{"compound": "TaMo2ReS8", "space_group": "Pmm2", "system": "ε_biax = -1.5% in the (010) plane", "method": "r2SCAN+D3(BJ)", "calculated smallest direct gap [eV]": 1.574}
{"compound": "Mg7ZnO8", "space_group": "P2/m", "system": "at 4.5 GPa", "method": "DFT (PBE)", "calculated smallest direct gap [eV]": 3.819}
{"compound": "orthorhombic Ag2SO4", "space_group": "Fddd", "method": "DFT (LDA)", "calculated smallest direct gap [eV]": 1.266}
{"compound": "rock salt PbS", "system": "+1.5% [001] uniaxial strain", "method": "GW (G0W0@PBE)", "calculated smallest direct gap [eV]": 0.667, "expt.": "unstrained PbS (rocksalt, Fm-3m): smallest direct gap = 0.41 eV (300 K, direct)"}
{"compound": "ordered MoS1.5Se0.5", "space_group": "P3m1", "system": "-3% [1-100] uniaxial strain", "method": "DFT (LDA)", "calculated smallest direct gap [eV]": 1.462}
{"compound": "K2RbBiCl6", "space_group": "Fm-3m", "system": "pressurized to 1.5 GPa", "method": "hybrid DFT (HSE06)", "calculated smallest direct gap [eV]": 4.920}
{"compound": "Ge3Si", "space_group": "R3m", "method": "HSEsol", "remark": "doubtful: the step to a band edge, which was taken from another method's bands, may not hold here", "calculated smallest direct gap [eV]": 0.997}
{"compound": "Sc2InAlO6", "space_group": "R3", "system": "ε_biax = -1% in the (0001) plane", "method": "hybrid DFT (HSE06)", "calculated smallest direct gap [eV]": 5.779}